DFT results

Al₂CaMgPt₂ (101̄0) (space group P3̄m1), 3.8 Å thick film / DFT-PBEsol / γ_surf 1.70 J/m2
InSb₃Se₆ (010) (space group P2₁/m), 4.1 Å thick film / N12 (remark: doubtful: it includes the strain energy of another functional's geometry) / γ_surf 0.05 J/m2
PdTi₅ (100) (space group Cmmm), 4.4 Å thick film / DFT-r2SCAN / γ_surf 1.89 J/m2
In₂PdSn₄Sr₂ (101) (space group I4/mmm), 17.0 Å thick film / DFT-PBEsol / γ_surf 0.60 J/m2
BeZn3Se4 (space group I-42m), (100) surface, 13.8 Å film / WC (remark: doubtful: it includes the strain energy of another functional's geometry) / γ_surf 1.24 J/m2
HgCd2 (space group I4/mmm), (001) surface, 4.3 Å film / DFT-PBEsol / γ_surf 0.74 J/m2
AuGeP₂ (110) (space group I4̄2d), 5.9 Å thick film / optB88-vdW (remark: doubtful: it includes the strain energy of another functional's geometry) / γ_surf 0.85 J/m2
Ba3In2Ge2 (space group Immm), (100) surface, 6.7 Å film / DFT-HSE06 (remark: doubtful: it includes the strain energy of another functional's geometry) / γ_surf 0.69 J/m2
Se₃SrZr (010) (space group Pnma), 5.9 Å thick film / DFT-r2SCAN / γ_surf 0.72 J/m2
F₂OSb₂Sr₂Zr₂ (100) (space group I4/mmm), 4.3 Å thick film / SevenNet-0 (machine-learned potential) / γ_surf 0.58 J/m2
VCo8 (space group I4/mmm), (110) surface, 20.9 Å film / DFT-r2SCAN (remark: doubtful) / γ_surf 2.47 J/m2
Ga₃LaPt (100) (space group I4mm), 4.3 Å thick film / MACE-MPA-0 (machine-learned potential) / γ_surf 1.00 J/m2